Crystal & Space group & Case & measured & Method & Result \\
\hline
MnZr7O16 & P1 & - & - & r2SCAN meta-GGA & bulk modulus K 214 GPa \\
tetragonal CaTiO3 & I4/mcm & (112) surface & - & r2SCAN meta-GGA & E$_{surf}$ 1.2 J/m^2 \\
rutile niobium(IV) oxide & - & non-spin-polarized & NbO2 (rutile type, P42/mnm): formation enthalpy = -797 kJ/mol & r2SCAN meta-GGA & ΔE$_f$ -2.7 eV per atom \\
Zn3TeS2 & I-4m2 & - & - & the study of doping limits (r2SCAN+rVV10, against HSE06's band edges) & p-type pinning energy relative to the VBM -0.56 eV; n-type doping limit (E$_{CBM}$ − E$_F$) 0.17 eV \\
YCu$_3$S$_3$ & R$\bar{3}$ & temperature: 300, doping: 20 & - & scattering in proportion to the density of states in r2SCAN with spin-orbit coupling & Seebeck coefficient at 300 K and an electron concentration of 10²⁰ cm⁻³ with a scattering rate proportional to the density of states -148 μV/K; Seebeck coefficient at 300 K and a hole concentration of 10²⁰ cm⁻³ (scattering rate proportional to the DOS) 90 μV/K \\
Ca$_5$Rh$_2$Hg & I4/mcm & - & - & r2SCAN meta-GGA & net magnetic moment μ 0.1 μB/atom \\
Zr$_2$Ti$_3$Os (11$\bar{2}$3) & R$\bar{3}$m & - & - & r2SCAN meta-GGA & workfunction 3.6 eV \\
Zr3NiB3 & Cmcm & (130) surface, no spin & - & r2SCAN meta-GGA & workfunction 3.9 eV \\
Sr$_3$Zr$_2$O$_7$ & I4/mmm & - & - & r2SCAN meta-GGA & calculated VBM–CBM gap 3.8 eV \\
Th5SiSe5 & C2/m & - & - & r2SCAN meta-GGA & atomic volume 29 A^3/atom \\
CaInBr$_3$ & Cmcm & - & - & r2SCAN+rVV10 & ΔE$_f$ -1.7 eV per atom \\
NiAuSn$_2$ & P$\bar{3}$m1 & - & - & DFT-LDA & bulk modulus K 124 GPa \\
OsSbS & P2$_1$/c & - & - & HSE06 with spin-orbit coupling where it matters, averaged at 300 K, over all directions & average effective mass of holes with the HSE06 hybrid functional 1.28 mₑ \\
DyHg$_3$ (10$\bar{1}$0) & P6$_3$/mmc & - & - & r2SCAN meta-GGA & E$_{surf}$ 0.6 J/m^2 \\
LaRhGeO & P4/nmm & - & - & r2SCAN meta-GGA & ΔE$_f$ -2.1 eV per atom \\
Co2AlO4 & Imma & - & - & r2SCAN+U & ΔE$_f$ -2.1 eV per atom \\